DFT results

With r2SCAN, we obtain for La3YO6 [No. 148] a density of 5.71 g/cm³, an energy above competing phases of 3 meV/atom and a cohesive energy of 7.02 eV/atom.
With r2SCAN, we obtain for V6NiSn [Pm-3] a bulk modulus of 183 GPa.
With r2SCAN, we obtain for FeRh2 [No. 139] a bulk modulus of 227 GPa.
Calculations on a (10-10)-oriented surface of VCrAl [No. 164] with r2SCAN yield a work function of 4.28 eV.
With r2SCAN, we obtain for MgPd6Ga8 [R-3] a net magnetic moment of 0.00 μB/atom.
With r2SCAN+rVV10, we obtain for SrCdAlF7 [No. 61] a volume of 12.3 Å³/atom.
Calculations on MnAlB [No. 12] with r2SCAN yield a bulk modulus of 145 GPa.
With r2SCAN+rVV10, we obtain for Mn2Zn3Sb4 [P-4m2] a net magnetic moment of 0.00 μB/atom.
Calculations on Cu6Al2CrTiO10 [No. 8] with r2SCAN+U yield a formation energy of -1.93 eV/atom.
With r2SCAN+rVV10, we obtain for TaNb2Se5 [No. 9] a theoretical band gap of 0.00 eV.
With r2SCAN, we obtain for V12Cu3Ga4AlN4 [No. 146] a formation energy of -0.73 eV/atom.
Calculations on Sc2O2(SeO3) [No. 2] with r2SCAN+rVV10 yield a bulk modulus of 54 GPa.
Calculations on TeS7 [P21/c] with r2SCAN+rVV10 yield a density of 2.60 g/cm³, an energy above competing phases of 37 meV/atom and a cohesive energy of 2.97 eV/atom.
With r2SCAN, we obtain for GaB [P-1] a volume of 13.6 Å³/atom.
Calculations on CdBr2Cl3 [P-1] (start: HSE06) with G0W0 from HSE06 yield a least direct gap by G0W0 from HSE06 of 4.44 eV and an excess of the least direct gap over the band gap by G0W0 from HSE06 of 0.00 eV.
With r2SCAN, we obtain for Ca2La2O5 [No. 12] a formation energy of -3.41 eV/atom.
Calculations on MgAl3O [P3m1] with r2SCAN yield a density of 2.80 g/cm³, an energy above competing phases of 118 meV/atom, a cohesive energy of 4.14 eV/atom and a states at Fermi level of 0.23 per eV per atom.
With r2SCAN, we obtain for ZnHfO3 [No. 4] a volume of 11.6 Å³/atom.
With r2SCAN+rVV10, we obtain for AlCrGeSe5 [No. 160] a volume of 22.6 Å³/atom.
Calculations on Ge2WO7 [No. 2] with r2SCAN+rVV10 yield a density of 6.61 g/cm³, an energy above competing phases of 32 meV/atom and a cohesive energy of 5.69 eV/atom.
With r2SCAN+rVV10, we obtain for BiMg3O5 [No. 1] a density of 5.41 g/cm³, an energy above competing phases of 153 meV/atom and a cohesive energy of 4.73 eV/atom.
With r2SCAN, we obtain for Cs5ZrTiF13 [No. 156] a net magnetic moment of 0.00 μB/atom.
Calculations on Ga2AlB3 [No. 2] with r2SCAN yield a formation energy of 0.07 eV/atom.
Calculations on Mn2WF7 [No. 5] with r2SCAN+U yield a density of 5.23 g/cm³ and an energy above competing phases of 53 meV/atom.
With r2SCAN+rVV10, we obtain for Nb3Mn2FeSi3 [Amm2] (remark: the magnetic order is undecided) a net magnetic moment of 0.28 μB/atom.
Calculations on InAlO3 [No. 14] with r2SCAN+rVV10 yield a net magnetic moment of 0.00 μB/atom.
With r2SCAN, we obtain for the (201) surface of Mg2Pd6Pt [P42/mnm] a surface energy of 1.54 J/m2.
Calculations on TaWMn4Al4Si8 [Cmmm] with r2SCAN yield a density of 6.68 g/cm³, an energy above competing phases of 71 meV/atom, a cohesive energy of 4.74 eV/atom and a states at Fermi level of 0.10 per eV per atom.
Calculations on the (100) surface of CuAlBPN4 [I-4] with r2SCAN yield a surface energy of 2.41 J/m2.
With ab initio molecular dynamics (r2SCAN, at a learned potential's melting point), we obtain for La2CuIn3 [P6/mmm] (temperature: melting, phases: both) a volume of the crystal at the calculated melting point, by ab initio dynamics of 28.10 Å³ per atom.
With r2SCAN+rVV10, we obtain for InC [No. 164] a theoretical band gap of 0.00 eV.
Calculations on V2B2O5 [No. 33] with r2SCAN+U yield a bulk modulus of 171 GPa.